DFT results

Sr₂YIrO₆ [No. 14]
functional: r2SCAN
Fermi-level DOS projected onto Sr 4d orbitals (per eV per Sr atom): 0.046
Fermi-level DOS projected onto Y 4d orbitals (per eV per Y atom): 0.098
Fermi-level DOS projected onto Ir 5d orbitals (per eV per Ir atom): 1.76
Fermi-level DOS projected onto O 2p orbitals (per eV per O atom): 0.19

Sc₅Mg₂Cu₂In [No. 127]
functional: r2SCAN
Fermi-level DOS projected onto Sc 3d orbitals (per eV per Sc atom): 1.30
Fermi-level DOS projected onto Cu 3d orbitals (per eV per Cu atom): 0.071
Fermi-level DOS projected onto In 5s orbitals (per eV per In atom): 0.020
Fermi-level DOS projected onto In 5p orbitals (per eV per In atom): 0.43